crystal & symmetry & system & theory & specific surface energy [J m-2] \\
\hline
CdIn2SnAs4 & I-42m & (211) surface & r2SCAN+rVV10 & 0.76 \\
triclinic Li₃ZnNb₄O₁₂ & P1, no. 1 & (1-10) facet & r2SCAN & 1.01 \\